{"compound": "La,Si-codoped polar orthorhombic (Pca2_1) HfO2 with La on 12.5% and Si on 6.25% of the cation sites and compensating vacancies on 3.12% of the O sites", "system": "stress-free, Hf26La4Si2O62 SQS supercell, one configuration", "method": "r2SCAN", "remark": "not checked against measurements", "lattice constant a [Å]": 5.280, "lattice constant b [Å]": 5.116, "lattice constant c [Å]": 5.142}
{"compound": "non-crystalline In–Ga–Zn oxide with [In]:[Ga]:[Zn] = 1:3:2", "system": "O atom (bonded to 1 In and 2 Ga; 3.75 Å from the defect) at interstitial H (charge +1; as a hydroxyl; nearest metals Ga at 2.4 Å, In at 2.5 Å, In at 2.5 Å, Zn at 2.7 Å and Ga at 2.9 Å)", "method": "r2SCAN", "remark": "such values missed their lab check; a learned potential made the glass", "quadrupole coupling C_Q of ¹⁷O [MHz]": 5.19, "field-gradient asymmetry η": 0.46}
{"compound": "HfZrO4", "space_group": "Pc, No. 7", "system": "La-vacancy pair (LaHf–VO), polar orthorhombic phase, Hf and Zr in alternate (001) planes, charge 0, spin 1/2, on the O site with 2 Hf and 1 Zr at a mean 2.11 Å, about C1 symmetry, nucleus: Zr with 6 O at 2.04 to 2.23 Å, with the most spin", "method": "PBEsol on HSE06 geometries", "remark": "the isotropic part lacks core polarization", "axial ⁹¹Zr hyperfine coupling b (A∥ = a + 2b) [MHz]": -14.5}
{"compound": "pristine (100)-oriented Si0.5Ge0.5 surface with p(2×2)-ordered asymmetric dimers", "system": "recoil ejection of Si from the surface, kick along the outward normal to the Si atom, which has 3 Si-Ge and 1 Si-Si bonds to the surface and lies 1.55 Å below the highest atom, 1.22 nm² cell at 0 K", "method": "r2SCAN", "mean length of its Si-Ge bonds to the surface (before the kick) [Å]": 2.44, "length of its Si-Si bond to the surface (before the kick) [Å]": 2.32}
{"compound": "alpha-Ga2O3", "system": "C-for-O substitution (CO), net charge +4, off-centre C in the optimised geometry, akin to an interstitial with an adjacent vacancy", "method": "HSE06 (partly with r2SCAN force constants) + T-matrix", "remark": "not checked against measurements; the defect's scattering is probably a little low; a charged defect's resonance can depend on the cell's size", "lowest resonant phonon-scattering frequency (sharp or broad, from the scattering phase shifts) [THz]": 2.1}
{"compound": "hexagonal La2O3", "space_group": "P-3m1, No. 164", "system": "F-vacancy pair (FO–VO), charge -1, spin 1, on the O site with 6 La at a mean 2.73 Å and the O site with 4 La at a mean 2.39 Å, about Cs symmetry, nucleus: La with 6 O at 2.38 to 2.85 Å, 3.68 Å from the atom with the most spin", "method": "DD-PBE0 on HSE06 geometries", "net spin on the atom (in its Voronoi cell) [electrons]": 0.107}
{"compound": "(111) face of β-PbF2", "system": "reaction Pb* + 2 F* + 2 SiI4(g) → Pb vacancy + PbI2(g) + 2 SiFI3(g) at a top Pb atom (originally bonded to 7 F), A = 1.35 nm² per surface cell", "method": "rev-vdW-DF2//r2SCAN+rVV10", "remark": "r2SCAN+rVV10 missed its lab check on which materials etch; may include a rearrangement of the surface; the vacancy's form may be peculiar to r2SCAN+rVV10", "overall reaction energy per atom removed [eV]": 1.01}
{"compound": "diffusion of N along a Σ9 (114)[1-10] symmetrical tilt grain boundary in body-centred cubic Mo", "method": "PBEsol", "remark": "the same calculation in r2SCAN missed its lab check", "energy of the substitutional N above the most stable state of N there [eV]": 1.57, "energy of the interstitial N above the most stable state of N there [eV]": 0.00}